Simulation summary

At the PBE level, H_i^0 in fcc Au (supercell size: 27 atoms) (remark: doubtful: the k-mesh, or the interpolation on it, may be too coarse) shows a density of states within about 0.4 eV of the Fermi level of 0.274 states/eV per atom. According to SevenNet-l3i5 (machine-learned potential), Va_O^0 (site 2 of 6) in Hf2ZrTaO8 (Amm2, orthorhombic) (24-site supercell, all Δμ = 0 relative to the elemental phases) has a defect formation energy of 4.19 eV.